Simulation summary

r²SCAN+rVV10 gives the (10-10) surface of Sr3Te2Se [P-3m1] (ending in half a plane of SrSe over SrTe) a surface energy γ of 0.9 J m-2.
DFT-r2SCAN predicts that the (010) face of vanadium sulfide (VS) [Cmcm, No. 63] (S-terminated, with 2 V beneath) has an outward relaxation of surface S atoms relative to the slab center of 0.00 Å.
DFT-r2SCAN gives a random alloy of ScGe0.5Ga0.5 [Cmcm] an E_mix of -22.1 meV atom⁻¹, a mixing enthalpy interaction parameter of -0.177 eV per shared site, a net magnetic spin moment μ_spin of 0.00 μB per atom, a crystallographic density D_x of 4.96 g/cm³ and a (V − V_Vegard)/V_Vegard of -0.1 %.
DD-RSH-CAM gives magnesium substituting for arsenic in As2Se3 [C2/m, No. 12] (4i Wyckoff site with reduced coordinates (0.3, 0, 0.86)) a (0/−1) charge transition level above the VBM of 0.00 eV and a (0/−1) charge transition level below the CBM of 0.91 eV.